Relaxed structures from a DFT study of an O vacancy near the interface of Al2O3 on In-terminated InP(001)

They can include metastable forms and reference structures, such as a clean host or a free molecule. Learned potentials proposed many of the starting structures, and made any amorphous part.

A periodic cell (Al116H4In112O195P96, charge +1, net moment 1 μB), relaxed in HSE06:
523
Lattice="11.8136 11.8136 0 -11.8136 11.8136 0 0.3338 0.4991 31.6408" pbc="T T T"
In -5.39 5.72 0.013
In -5.378 17.529 0.021
O -3.936 10.821 0.106
O 7.872 10.819 0.11
In -11.3 11.939 0.083
In 0.51 11.945 0.08
In -2.838 3.066 0.157
In 2.75 3.328 0.245
In -0.327 6.317 0.178
In -2.832 14.882 0.162
In 2.745 15.141 0.236
In -0.324 18.129 0.173
In -5.736 11.838 0.439
In 6.072 11.839 0.441
In -2.893 9.223 0.912
In 8.921 9.224 0.91
In -8.875 9.09 0.982
In 2.931 9.096 0.988
P 4.521 4.749 1.572
P 4.516 16.564 1.568
P -1.527 4.653 1.701
P -4.396 13.585 1.708
P 7.415 13.585 1.707
P -1.524 16.47 1.703
P 1.544 1.714 1.823
P 1.36 7.422 1.85
P -4.498 7.481 1.778
P 7.32 7.482 1.781
P 1.542 13.529 1.823
P 1.362 19.236 1.846
P -1.177 10.769 1.868
P 10.637 10.77 1.867
P -7.265 10.631 2.042
P 4.545 10.633 2.047
In 5.9 15.083 3.15
In 0.008 3.199 3.187
In 3.061 6.079 3.225
In -2.846 12.119 3.212
In 8.967 12.12 3.209
In 0.009 15.014 3.189
In -5.911 15.08 3.153
In 3.06 17.892 3.223
In -2.965 6.091 3.261
In 0.045 9.112 3.325
In -2.962 17.906 3.265
In 0.048 20.925 3.321
In -5.837 8.988 3.37
In 5.976 8.989 3.369
In -8.837 12.144 3.384
In 2.973 12.148 3.386
P -1.445 1.777 4.749
P -4.432 4.64 4.743
P 1.541 4.626 4.688
P -1.454 7.584 4.721
P -4.316 10.571 4.689
P 7.498 10.572 4.687
P -7.278 13.592 4.747
P 4.535 13.595 4.747
P 1.542 16.441 4.689
P -4.431 16.454 4.744
P -1.452 19.4 4.721
P -7.392 7.587 4.786
P 4.423 7.587 4.786
P -10.262 10.565 4.794
P 1.551 10.566 4.796
P -1.444 13.592 4.751
In 0.029 0.255 6.193
In -2.93 3.205 6.229
In 3.002 3.194 6.216
In -5.871 6.127 6.229
In 0.072 6.127 6.168
In 5.944 6.128 6.229
In -2.89 9.091 6.203
In 8.924 9.092 6.202
In -5.817 12.042 6.173
In 5.997 12.043 6.171
In 0.029 12.07 6.196
In -2.929 15.019 6.23
In 3.002 15.009 6.217
In 0.072 17.942 6.168
In -8.81 9.102 6.27
In 3.004 9.103 6.27
P 1.525 1.711 7.681
P -1.419 4.676 7.674
P 4.468 4.661 7.704
P -4.386 7.628 7.678
P 1.513 7.606 7.693
P 7.43 7.629 7.677
P -7.305 10.591 7.686
P -1.427 10.575 7.679
P 4.511 10.591 7.686
P 10.387 10.575 7.679
P -4.379 13.515 7.699
P 1.525 13.527 7.683
P 7.435 13.513 7.699
P -1.419 16.493 7.675
P 4.468 16.476 7.706
P 1.512 19.421 7.695
In -2.892 6.157 9.142
In -2.891 17.974 9.143
In 0.046 3.189 9.151
In 2.999 6.14 9.163
In -5.854 9.099 9.164
In 0.037 9.095 9.152
In 5.962 9.099 9.164
In -2.896 12.042 9.164
In 8.918 12.04 9.165
In -8.809 12.052 9.152
In 3.008 12.054 9.151
In -5.859 15.001 9.16
In 0.046 15.006 9.152
In 5.956 14.999 9.16
In 2.997 17.955 9.165
In 0.035 20.909 9.155
P -1.413 1.702 10.64
P -4.369 4.679 10.618
P 1.506 4.683 10.634
P -7.323 7.601 10.637
P -1.421 7.615 10.644
P 4.494 7.598 10.636
P -4.374 10.566 10.642
P 1.509 10.581 10.622
P 7.441 10.565 10.645
P -7.342 13.534 10.635
P -1.416 13.521 10.639
P 4.474 13.534 10.637
P -4.37 16.496 10.618
P 1.504 16.5 10.638
P -1.423 19.43 10.649
P 1.506 22.395 10.625
In 2.97 9.065 12.049
In -2.884 3.209 12.08
In 2.984 3.207 12.082
In 0.045 6.144 12.138
In 5.988 6.143 12.128
In -2.908 9.076 12.106
In 8.904 9.077 12.115
In 0.047 12.045 12.134
In 11.857 12.038 12.143
In -5.835 12.076 12.09
In 5.98 12.075 12.094
In -2.885 15.03 12.082
In 2.986 15.023 12.082
In 0.045 17.962 12.145
In 5.985 17.956 12.123
In 2.964 20.878 12.054
P -7.353 10.546 13.467
P 4.459 10.543 13.471
P 1.502 1.773 13.584
P -1.418 4.646 13.616
P 4.485 4.648 13.573
P -4.324 7.582 13.631
P 1.519 7.64 13.612
P 7.488 7.583 13.64
P -1.465 10.558 13.595
P 10.346 10.553 13.611
P -4.361 13.581 13.557
P 1.5 13.59 13.58
P 7.459 13.575 13.56
P -1.423 16.465 13.62
P 4.484 16.467 13.571
P 1.516 19.457 13.623
In -5.841 9.156 14.946
In -8.782 12.056 14.906
In 3.029 12.061 14.901
In 3.005 6.115 15.022
In 5.978 9.164 14.956
In -2.905 12.106 15.038
In 3.006 17.931 15.03
In 0.019 3.189 15.146
In -2.868 6.068 15.147
In -0.04 9.05 15.085
In 8.903 12.097 15.055
In -5.876 14.984 15.065
In 0.027 15.015 15.145
In 5.942 14.99 15.055
In -0.05 20.852 15.11
In -2.862 17.891 15.163
P 4.592 7.581 16.439
P -4.536 10.753 16.438
P 1.396 10.756 16.373
P 4.639 13.286 16.44
P 4.601 19.397 16.437
P 1.402 22.564 16.374
P 7.263 10.759 16.463
P -7.172 13.274 16.459
P 1.573 4.68 16.571
P -1.425 13.475 16.619
P 10.388 13.472 16.635
P -4.394 16.389 16.633
P 7.422 16.392 16.627
P 1.566 16.506 16.574
P -1.322 7.46 16.693
P -1.322 19.264 16.73
In 2.95 9.124 17.425
In 2.948 20.923 17.435
In -3.007 9.107 17.521
In 8.789 9.095 17.53
In 3.039 14.743 17.647
In -8.777 14.728 17.659
In -5.504 6.427 17.961
In 6.298 6.416 17.96
In -2.995 14.782 18.143
In 8.805 14.785 18.149
In 0.307 0.465 18.154
In 0.29 12.284 18.154
In 0.453 6.176 18.365
O 1.495 7.943 18.374
In -5.746 12.107 18.431
In 6.023 12.154 18.444
In 0.484 17.965 18.436
O 1.48 19.756 18.362
O -4.507 8.087 18.593
O 7.279 8.08 18.606
O 1.49 2.044 18.808
O 1.488 13.855 18.77
O -4.054 13.194 19.136
O 7.738 13.205 19.141
O -7.402 15.121 19.173
O 4.402 15.119 19.161
H -2.255 4.014 19.304
O -9.138 10.123 19.302
O 2.683 10.121 19.305
O -3.205 10.226 19.334
O 8.6 10.206 19.349
H -2.248 15.833 19.292
Al 1.288 9.025 19.727
O 4.3 12.478 19.75
O 3.33 17.786 19.684
O 3.157 5.841 19.808
O -6.183 10.219 19.792
O 5.613 10.234 19.813
O -7.474 12.454 19.768
Al 1.3 20.795 19.751
O 0.59 4.591 19.883
Al -4.678 9.267 19.911
Al 7.11 9.273 19.916
O 0.656 16.41 19.9
O -0.4 9.382 20.015
Al 4.551 16.621 20.006
O 6.025 17.626 19.96
O -5.91 17.671 19.964
O -0.396 21.167 20.015
Al 4.487 4.785 20.07
O -0.329 11.816 20.066
O 11.49 11.795 20.061
Al 1.09 14.733 20.233
Al 1.085 2.934 20.265
Al 10.067 10.638 20.313
Al -1.748 10.67 20.313
Al -7.841 10.805 20.308
Al 3.962 10.834 20.324
O -0.273 6.964 20.533
O -0.096 18.769 20.634
Al -7.412 14.003 20.697
Al 4.341 14.028 20.742
Al -3.878 13.207 20.946
Al 7.908 13.215 20.952
O -0.431 14.278 21.01
O -0.437 2.47 21.05
O 2.175 8.315 21.104
O -5.574 13.964 21.118
O 6.201 13.973 21.128
O 2.259 20.145 21.105
O 2.58 2.945 21.223
Al 2.961 6.804 21.18
O 2.557 14.733 21.229
Al 3.04 18.604 21.157
Al 0.103 5.491 21.271
O -2.325 12.254 21.332
O 9.488 12.252 21.324
O -4.697 8.209 21.379
O 7.087 8.209 21.39
Al 0.4 17.307 21.388
Al -5.66 6.691 21.535
Al 6.117 6.697 21.544
Al -0.911 8.365 21.494
Al -0.868 20.151 21.508
O -2.311 9.546 21.586
O -7.058 15.757 21.626
O 4.709 15.811 21.593
O -2.286 21.339 21.596
O 8.468 14.841 21.705
O -3.308 14.861 21.692
Al -0.475 12.606 21.791
Al 11.344 12.577 21.751
O 3.138 10.621 21.984
O -8.634 10.67 21.988
O -4.552 11.942 22.139
O 7.266 11.944 22.142
Al -1.581 15.062 22.137
Al -5.102 15.456 22.122
Al 6.633 15.468 22.134
O 2.059 17.446 22.139
O 4.496 18.7 22.143
Al -1.642 3.213 22.169
O 4.421 6.82 22.157
O 4.236 12.952 22.336
O -1.073 4.884 22.396
O -7.597 13.081 22.384
O -0.931 16.695 22.394
O -10.615 12.733 22.544
O 1.202 12.699 22.547
O -4.941 17.237 22.532
O -1.99 7.401 22.647
Al 2.094 9.252 22.633
Al 3.017 15.877 22.593
O 6.862 17.235 22.561
O -1.984 19.194 22.633
Al 2.146 21.075 22.622
Al 3.236 3.711 22.724
Al -3.398 8.561 22.678
Al 8.429 8.552 22.673
O 0.282 9.042 22.682
O 0.325 20.873 22.685
Al -5.894 12.88 22.815
Al 5.909 12.861 22.815
Al -2.9 11.504 23.006
Al 8.916 11.509 23.004
Al -9.009 12.136 23.011
Al 2.815 12.116 22.992
O -1.006 11.447 23.191
O 10.822 11.463 23.177
O -0.883 14.099 23.45
O -0.889 2.353 23.51
O -5.338 14.475 23.569
O 6.44 14.462 23.577
Al -1.601 17.829 23.646
O 1.603 3.754 23.68
Al -1.672 6.044 23.694
O 2.81 8.047 23.762
O 8.503 9.966 23.847
O 1.569 15.517 23.769
O 2.862 19.924 23.785
Al 0.939 2.058 23.943
O 4.125 4.688 23.906
O -3.312 9.97 23.853
O 4.099 16.548 23.876
Al 3.77 6.523 24.01
O -4.247 7.697 24.028
O 7.559 7.688 24.017
Al -0.095 10.208 23.981
Al 0.986 13.832 23.957
Al 3.778 18.367 23.984
Al -0.07 22.043 23.973
O 1.742 10.293 24.23
O -3.035 12.907 24.156
O 8.787 12.914 24.155
Al -4.594 17.803 24.231
O 1.773 22.172 24.22
Al -4.692 6.018 24.268
O -2.917 16.987 24.431
O -2.974 5.198 24.482
O 2.741 13.008 24.544
O -9.065 13.112 24.529
O -0.154 6.33 24.589
O -5.72 12.244 24.579
O 6.107 12.22 24.587
O -0.137 18.164 24.596
Al -4.531 13.535 24.802
Al 7.277 13.528 24.795
Al 1.128 5.09 24.858
O 5.261 6.81 24.877
Al 1.14 16.906 24.865
O 5.282 18.667 24.854
Al -1.581 13.449 25.112
Al 10.221 13.469 25.141
Al 2.35 8.931 25.24
Al 2.373 20.796 25.243
Al 8.135 8.95 25.285
Al -3.678 8.952 25.288
O 0.205 1.425 25.417
O 2.569 5.929 25.364
O -0.858 9.559 25.42
O 0.202 13.225 25.414
Al 4.966 16.32 25.393
Al -6.792 16.394 25.435
O -5.057 16.58 25.422
O 6.697 16.554 25.426
O 2.568 17.766 25.378
O -0.849 21.385 25.404
O -5.488 9.575 25.587
O 6.322 9.553 25.589
O -2.396 7.576 25.747
O -2.405 19.398 25.746
Al -3.382 4.13 25.923
Al -0.496 7.757 25.884
Al -3.334 15.94 25.913
Al -0.483 19.58 25.868
O -1.668 3.332 26.011
O -1.646 15.134 25.983
Al 5.376 8.149 26.062
Al -6.438 8.172 26.056
Al -5.777 11.248 26.059
Al 6.044 11.233 26.069
Al -8.161 13.23 26.072
Al 3.639 13.182 26.07
O 4.547 14.749 26.14
O -7.232 14.791 26.147
O -4.028 14.309 26.237
O 7.774 14.297 26.235
O 3.687 8.719 26.341
O 1.007 4.254 26.425
O 1.201 8.293 26.378
O 1.001 16.095 26.449
O 1.213 20.137 26.364
O 3.698 20.573 26.357
O -2.127 12.28 26.5
O 9.686 12.285 26.508
O -7.287 11.829 26.73
O 4.531 11.801 26.749
O -3.253 9.715 26.889
O 8.559 9.723 26.883
Al -1.582 10.519 26.892
Al 10.235 10.522 26.885
Al 0.715 0.978 27.003
O 4.456 5.33 27.03
Al 0.707 12.784 27.003
O 4.453 17.121 27.002
Al 2.579 5.067 27.149
Al 2.578 16.897 27.145
O -0.755 6.521 27.203
Al -2.522 6.639 27.239
O -5.281 7.453 27.241
O 0.209 11.171 27.246
Al -0.432 15.405 27.248
O -0.747 18.365 27.201
Al -2.511 18.466 27.239
O 0.217 22.991 27.24
Al -0.436 3.593 27.25
O 6.528 7.448 27.255
O 2.347 13.236 27.313
O -9.459 13.254 27.308
O -4.919 12.093 27.406
O 6.897 12.083 27.418
O -3.19 16.869 27.445
O -3.229 5.058 27.454
Al -3.427 13.108 27.6
Al 8.378 13.109 27.608
Al 2.567 8.081 27.749
Al 2.568 19.901 27.737
Al -7.037 15.456 27.915
Al 4.764 15.45 27.9
O -0.307 1.996 28.05
O -0.31 13.81 28.049
O 1.896 6.417 28.095
O 1.896 18.244 28.101
Al -4.177 8.862 28.25
Al 7.64 8.869 28.25
Al 5.524 6.332 28.285
Al 5.521 18.136 28.258
O 3.034 3.785 28.368
O -1.026 9.428 28.422
O 3.026 15.601 28.367
O -1.025 21.247 28.415
O 4.125 7.553 28.54
Al -6.454 12.169 28.541
Al 5.355 12.168 28.544
O 4.13 19.357 28.52
Al 0.246 6.137 28.567
O -5.746 9.682 28.619
O 6.071 9.679 28.627
O -6.962 13.885 28.636
O 4.846 13.884 28.633
O -5.685 16.444 28.643
O 6.107 16.44 28.647
Al 0.246 17.954 28.563
O -2.992 7.48 28.656
O -2.995 19.298 28.658
O -0.141 4.43 28.818
O 1.973 9.524 28.845
Al 0.382 10.37 28.78
O -3.292 14.502 28.751
O 8.498 14.502 28.757
O -0.158 16.249 28.82
O 1.975 21.34 28.843
Al 0.386 22.184 28.772
Al -8.78 13.727 28.946
Al 3.028 13.73 28.943
Al -3.957 16.078 28.918
Al 7.831 16.076 28.926
O -2.626 12.142 29.048
O 9.188 12.15 29.057
O -8.15 11.939 29.326
O 3.66 11.942 29.336
Al -1.171 13.043 29.428
Al 10.651 13.038 29.43
Al -6.664 8.549 29.555
Al 5.151 8.557 29.571
Al -1.825 8.406 29.676
O -3.357 9.55 29.747
O 8.463 9.557 29.745
Al -1.821 20.224 29.673
O -0.353 7.115 29.818
O -0.357 18.929 29.816
O -5.731 7.086 29.931
O 6.077 7.086 29.948
O -0.042 11.715 29.907
O -0.034 23.524 29.905
Al -8.811 10.498 29.959
Al 2.999 10.5 29.964
Al -3.792 11.211 29.992
Al 8.02 11.216 29.995
O -5.389 12.03 30.026
O 6.42 12.031 30.03
O 1.71 2.142 30.144
O 1.706 13.96 30.145
Al 0.555 3.493 30.187
Al 0.55 15.311 30.182
O -3.733 4.833 30.634
O -3.721 16.647 30.63
O -0.931 2.502 30.723
O -7.667 9.363 30.699
O 4.146 9.373 30.71
O -0.933 14.316 30.724
H -7.568 14.865 30.846
H 4.247 14.859 30.849
O 1.271 4.734 31.207
O 1.266 16.551 31.204
O -1.463 8.445 31.427
O -9.706 10.837 31.424
O 2.096 10.834 31.425
O -1.459 20.264 31.424
